Computed values

Crystal  Space group  Functional  Maximum absolute local magnetic moment on Os (atomic-sphere integration) [μB]  Maximum absolute local magnetic moment on O (atomic-sphere integration) [μB]
OsRa2O4  I4/mmm, #139  HSE  0.96  0.17